Simulation summary

formula & case & functional & remark & ⁷¹Ga C_Q [MHz] \\
\hline
amorphous InGaZnO4 (cooled at 3 K/ps) & Ga atom (bonded to 4 O; 3.10 Å from the defect) at an O vacancy holding one H (charge +1; as H on metal; the missing O was bonded to 1 In, 1 Ga and 2 Zn; nearest metals Zn at 1.8 Å, In at 2.2 Å, Zn at 2.3 Å, Zn at 3.0 Å and Ga at 3.1 Å) & LAK on r²SCAN geometries & such values missed their lab check; a learned potential made the glass & -21.2 \\